Computed values

## Ba2Pt4InGa3 (space group P-4m2)
r²SCAN results
shear modulus G: 16.6 GPa
modulus of elasticity: 46.8 GPa
Poisson ratio: 0.41
ρ<sub>calc</sub>: 10.5 g/cc
bulk modulus −V(∂P/∂V): 90.8 GPa
universal anisotropy factor A<sub>U</sub>: 5.0

## IrSe<sub>2</sub>F (space group P3m1, No. 156)
r²SCAN+rVV10 results
m<sub>n</sub>* parallel to the (001) plane: 0.77 m0
conduction-band effective mass along c: 1.0 m0